1. Zr8NS2 (C2/m, monoclinic): DFT (r2SCAN) interband ε_2 at 3 eV 15, interband ε_2 at 5 eV 8.0